DFT results

We ran r2SCAN+rVV10 on potassium dichloroargentate (KAgCl₂) in P2₁/c and found that its distance between the nearest silver and chlorine atoms is 2.50 angstrom and its distance between the nearest potassium and chlorine atoms is 3.11 angstrom.
When KMo₃Te₃ in P6₃/m is calculated with r2SCAN+rVV10, the Mo–Mo nearest-neighbor distance is 2.64 angstrom, the distance between the nearest molybdenum and tellurium atoms is 2.82 angstrom and the distance between the nearest potassium and tellurium atoms is 3.59 angstrom.